Calculated properties

At the r²SCAN + a Boltzmann size-effect model level, InLu$_{2}$Ni$_{2}$ [No. 65] (upper face (110), I along [001], single grain, diffuse surfaces (p = 0), lattice parameters with a less than b) (remark: not checked against measurements; its bulk resistivity comes from a calculation that missed its lab check) shows a resistivity at 295 K for a film thickness of 5 nm of 17.7 micro-ohm cm, a resistivity at 295 K for a film thickness of 10 nm of 15.2 micro-ohm cm and a resistivity at 295 K for a film thickness of 20 nm of 13.7 micro-ohm cm.